First-principles data

Calculations on NiSi2 on Si(110), with segregated Cl with r²SCAN yield an interfacial energy γ of 0.80 J m⁻².